Computed values

At the vdW-DF2 level, WF$_{6}$/(2×1)-O/W(110) with half a monolayer of threefold-site O (coverage 0.88 per nm², intact) shows a shortest bond length between an W atom of the adsorbate and an O atom of the surface of 2.09 Å.